Neutral Sb_i in La3Sb in Pm-3m (supercell size: 32 atoms) was studied in r2SCAN, where its maximum atomic displacement in the host lattice equals 1.318 Å.

Neutral Ar_i in Ba4Cu3O6Se in Im-3m (supercell size: 28 atoms) was studied in r2SCAN, where its maximum atomic displacement in the host lattice equals 0.824 Å.

Within r²SCAN+D3(BJ), neutral F_i in LiYB4H16 in P-42m (supercell size: 44 atoms) is found to have a maximum atomic displacement in the host lattice of 0.693 Å.

Within PBEsol, neutral H_i in MgScRh4 in F-43m (supercell size: 24 atoms) is found to have a maximum atomic displacement in the host lattice of 0.430 Å.

Within PBEsol, neutral V_O (next to 1 Ru) in Sr4RuGaO8 in Cmmm (supercell size: 28 atoms) (remark: not the ground state) is found to have a maximum atomic displacement in the host lattice of 0.142 Å.

Neutral N_i in zincblende gallium(III) nitride in F-43m (supercell size: 32 atoms) was studied in PBEsol, where its maximum atomic displacement in the host lattice equals 0.648 Å.

Within r2SCAN, a neutral Ga vacancy (site 5 of 5) in Y2PdGa7 in P-4m2 (30-atom cell) is found to have a maximum atomic displacement in the host lattice of 1.860 Å.

A neutral Cu interstitial in In7P3As4 in Imm2 (28-atom cell) was studied in r2SCAN, where its maximum atomic displacement in the host lattice equals 0.129 Å.